At the MACE-MPA-0 (machine-learned potential) level, MgCd2SSe2 (space group Imm2) shows a lowest optical phonon frequency at Γ (imaginary shown as negative) of 40.11 cm-1.